Calculated properties

PBEsol gives CoSn4 (space group P4/nbm) (+1% (001) biaxial strain, out-of-plane dimension fixed) a ⟨σ∥⟩ (tension positive) of 1.896 GPa.